DFT results

cubic Ta3Ru (Pm-3n) by DFT (r2SCAN) => states at Fermi level with spin-orbit coupling 0.66 per eV per atom, cohesive energy with spin-orbit coupling 7.46 eV/atom
orthorhombic Ca2RhPdP2 (Pmc21) by DFT (r2SCAN) => states at the Fermi level per eV per atom of its element (Ca 3d) 0.20, states at the Fermi level per eV per atom of its element (Rh 4d) 0.82, states at the Fermi level per eV per atom of its element (Pd 4d) 0.20, states at the Fermi level per eV per atom of its element (P 3p) 0.50